Relaxed structures from a DFT study of the etch step (*O)2(*SiCl)SiCl → the surface without it + SiCl2(g) (SiCl2 leaving, with its neighbour's Cl; O inserted in two of its back bonds) on Si(100)-(2×1), with one Cl on each dimer atom

They can include metastable forms, forms that only their symmetry keeps from distorting, and reference structures, such as a clean host or a free molecule. Many lattices were held, and may come from another functional. Learned potentials proposed many of the starting structures, and made any amorphous part.

A slab (6 Cl, 16 H, 2 O and 55 Si atoms), relaxed in r2SCAN+rVV10 with the first 32 atoms held:
79
Lattice="10.8715 0 0 0 10.8715 0 0 0 25" pbc="T T F"
H 0.805 0.805 6.004
H 6.24 0.804 6
H 1.913 1.913 6.004
H 7.35 1.914 6
H 3.523 3.523 6.004
H 8.958 3.522 6
H 4.63 4.63 6.004
H 10.068 4.632 6
H 0.804 6.24 6
H 6.241 6.241 6.004
H 1.914 7.35 6
H 7.348 7.348 6.004
H 3.522 8.958 6
H 8.959 8.959 6.004
H 4.632 10.068 6
H 10.066 10.066 6.004
Si 0 0 6.927
Si 5.436 0 6.927
Si 2.718 2.718 6.927
Si 8.154 2.718 6.927
Si 0 5.436 6.927
Si 5.436 5.436 6.927
Si 2.718 8.154 6.927
Si 8.154 8.154 6.927
Si 4.077 1.359 8.286
Si 9.513 1.359 8.286
Si 1.359 4.077 8.286
Si 6.795 4.077 8.286
Si 4.077 6.795 8.286
Si 9.513 6.795 8.286
Si 1.359 9.513 8.286
Si 6.795 9.513 8.286
Si 2.723 0.014 9.632
Si 8.145 0.013 9.637
Si 5.475 2.682 9.629
Si 2.678 5.471 9.646
Si 0.017 8.131 9.647
Si 5.423 8.15 9.62
Si 10.833 2.76 9.654
Si 8.184 5.404 9.663
Si 1.353 1.4 10.946
Si 4.084 4.061 10.877
Si 6.788 6.785 10.942
Si 9.513 9.516 10.941
Si 4.076 9.507 10.979
Si 6.826 1.356 11.065
Si 9.552 4.112 11.133
Si 1.309 6.778 11.094
Si 5.36 5.435 12.249
Si 10.856 0.044 12.259
Si 2.75 2.759 12.266
Si 8.177 8.114 12.258
Si 2.683 8.233 12.368
Si 5.509 10.749 12.358
Si 8.169 2.717 12.483
Si 0.137 5.329 12.604
Si 3.998 1.146 13.562
Si 3.897 6.694 13.63
Si 6.716 4.149 13.722
Si 9.456 6.79 13.722
Si 6.847 9.371 13.723
Si 1.253 9.573 13.706
Si 9.663 1.395 13.777
Si 2.023 4.203 14.022
O 2.589 5.805 14.148
Si 4.795 3.034 14.507
Si 2.198 0.48 14.92
Si 7.587 5.958 14.947
Si 5.773 7.572 14.925
Si 10.333 8.631 14.915
Si 8.662 10.395 14.921
Si 0.682 2.383 14.986
O 3.489 3.77 15.06
Cl 2.87 10.87 16.808
Cl 8.055 5.408 16.878
Cl 5.352 8.081 16.876
Cl 10.87 8.181 16.855
Cl 8.11 10.863 16.855
Cl 0.136 2.63 16.964

A slab (6 Cl, 16 H, 2 O and 55 Si atoms), relaxed in r2SCAN+rVV10 with the first 32 atoms held:
79
Lattice="10.8715 0 0 0 10.8715 0 0 0 25" pbc="T T F"
H 0.805 0.805 6.004
H 6.24 0.804 6
H 1.913 1.913 6.004
H 7.35 1.914 6
H 3.523 3.523 6.004
H 8.958 3.522 6
H 4.63 4.63 6.004
H 10.068 4.632 6
H 0.804 6.24 6
H 6.241 6.241 6.004
H 1.914 7.35 6
H 7.348 7.348 6.004
H 3.522 8.958 6
H 8.959 8.959 6.004
H 4.632 10.068 6
H 10.066 10.066 6.004
Si 0 0 6.927
Si 5.436 0 6.927
Si 2.718 2.718 6.927
Si 8.154 2.718 6.927
Si 0 5.436 6.927
Si 5.436 5.436 6.927
Si 2.718 8.154 6.927
Si 8.154 8.154 6.927
Si 4.077 1.359 8.286
Si 9.513 1.359 8.286
Si 1.359 4.077 8.286
Si 6.795 4.077 8.286
Si 4.077 6.795 8.286
Si 9.513 6.795 8.286
Si 1.359 9.513 8.286
Si 6.795 9.513 8.286
Si 5.441 2.703 9.635
Si 8.252 5.377 9.632
Si 2.686 5.462 9.638
Si 5.415 8.186 9.632
Si 2.732 10.853 9.634
Si 8.127 0.028 9.651
Si 10.818 2.752 9.657
Si 0.019 8.116 9.654
Si 6.908 6.83 10.803
Si 1.314 1.346 10.892
Si 4.068 4.092 10.911
Si 9.515 9.513 10.922
Si 6.77 1.381 11.073
Si 1.34 6.755 11.104
Si 4.07 9.529 11.073
Si 9.529 4.065 11.198
Si 5.576 5.475 12.061
Si 2.657 2.708 12.193
Si 8.164 8.149 12.242
Si 10.849 0.001 12.254
Si 2.7 8.152 12.436
Si 5.395 0.056 12.473
Si 8.022 2.746 12.556
Si 0.094 5.387 12.645
Si 4.292 6.761 13.476
Si 9.431 1.218 13.701
Si 3.927 1.472 13.721
Si 9.429 6.834 13.745
Si 6.809 9.445 13.68
Si 1.272 9.545 13.723
Si 6.542 4.218 13.82
Si 1.421 3.731 13.946
O 3.668 5.385 14.155
Si 4.114 3.801 14.475
Si 2.15 0.473 14.93
Si 5.895 7.679 14.895
Si 10.334 8.639 14.936
Si 8.583 10.299 14.923
Si 0.303 2.005 14.985
Si 7.592 5.983 14.952
O 2.594 3.637 15.2
Cl 5.221 8.111 16.79
Cl 8.039 10.819 16.842
Cl 2.75 0.031 16.851
Cl 10.725 2.56 16.913
Cl 8.048 5.48 16.899
Cl 10.855 8.163 16.871
